First-principles data

Q: What does LAK on r2SCAN geometries give for an O atom (bonded to 3 In and 1 Zn; 2.65 Å from the defect) at an O vacancy holding two H (charge +2; as one H on metal and a hydroxyl; the missing O was bonded to 2 In and 1 Zn; nearest metals Zn at 1.9 Å, In at 2.3 Å, In at 2.5 Å, Zn at 2.7 Å and In at 3.4 Å) in amorphous In-Zn-O with In:Zn = 5:1 (remark: such values missed their lab check; a learned potential made the glass)?
A: The ¹⁷O C_Q is 2.08 MHz.

Q: What does HSE06 on r2SCAN geometries give for an O atom (bonded to 1 In, 1 Ga and 2 Zn at 1.94 to 2.20 Å) in amorphous 1:3:6 indium-gallium-zinc oxide (defect-free quenched configuration #8) (remark: such values missed their lab check; a learned potential made the glass)?
A: The ¹⁷O C_Q is 1.92 MHz.